Calculated properties

When the SrCu2Sb2(100) surface (P4/nmm) (4.6 Å film) is calculated with r2SCAN (remark: doubtful: it includes the strain energy of another functional's geometry), the surface energy σ is 0.60 J/m2.